DFT results

YCr4Cu3O12 (Im-3); SevenNet-l3i5 (machine-learned potential); volume 10.1 Å3/atom
Cs2PdHgBr6 (I4/mmm); r²SCAN; heat of formation -1.28 eV per atom
V6MnCo (Cmmm), Cmmm site ordering; SOGGA; computed Eg 0.00 eV
body-centered cubic zirconium; r²SCAN; density of states N(E) averaged over approximately EF ± 0.2 eV 1.774 states/eV per atom; ⟨vF⟩ 4.104 10⁵ m/s